First-principles data

Q: What does r²SCAN give for a neutral hafnium vacancy (V(Hf)) (site 3 of 4) in Hf₄Zr₄C₇N in Cm (supercell size: 48 atoms)?
A: The density of states within about 0.4 eV of the Fermi level is 0.266 states/eV per atom.

Task: estimate the LDA result for copper-site magnesium (Mg(Cu)) in YCu₃Se₃ in R3̄ (1/12 substitution) (remark: doubtful: it includes the strain energy of another functional's geometry).
Answer: substitution energy 0.09 eV

Task: estimate the r²SCAN+rVV10 result for a neutral Si vacancy (5-fold site) in La2Ni4GeSi3 in P-4m2 (30-atom cell, from the pure elements).
Answer: formation energy 2.97 eV

Q: What does r²SCAN+SOC give for the (001) surface of TiPd2 in I4/mmm (4.3 Å film)?
A: The surface energy is 1.84 J/m2.

Task: estimate the r²SCAN result for a neutral Ge vacancy (5-fold site) in La2Rh4Ge3Si in P-4m2 (30-atom cell).
Answer: density of states within about 0.4 eV of the Fermi level 0.519 states/eV per atom

Q: What does r²SCAN give for strontium-site potassium (K(Sr)) in K2NiF4-type Sr₂VO₄ (1/10 substitution)?
A: The density of states within about 0.4 eV of the Fermi level is 0.251 states/eV per atom, the spin polarisation near the Fermi level is 88.52 %, the net spin moment of the cell is 3.955 μB and the largest spin moment on one atom is 0.722 μB.

Q: What does HSE06 give for a (100)-oriented film of CaRuP (~12 Å thick, indexed on the ordered crystal's axes)?
A: The work function is 3.15 eV.

Q: What does HSE06 give for the (001) surface of Hf₂Zn₃ in Cmcm (film 8.4 angstroms in thickness)?
A: The calculated band gap is 0.00 eV.

Task: estimate the optB88-vdW result for aluminum-site germanium (Ge(Al)) in LaAg₃Al in I4mm (1/5 substitution).
Answer: density of states within about 0.4 eV of the Fermi level 0.645 states/eV per atom

Q: What does SCAN+rVV10 give for the (010) surface of ordered Ta₀.₅Nb₀.₅P in Pc (film 14.1 angstroms in thickness) (remark: doubtful: it includes the strain energy of another functional's geometry)?
A: The surface energy is 2.63 J/m2.

Q: What does HSE06 give for selenium-site bismuth (Bi(Se)) in Zn₃Se₂Te in I4̄m2 (1/10 substitution)?
A: The calculated widest gap near the Fermi level is 0.748 eV, the calculated gap between filled and empty levels is 0.366 eV, the net spin moment of the cell is 1 μB and the largest spin moment on one atom is 0.261 μB.

Task: estimate the HSEsol result for the (110) surface of WCrFeAl in F4̄3m (film 6.2 angstroms in thickness).
Answer: net magnetic moment 1.16 μB/atom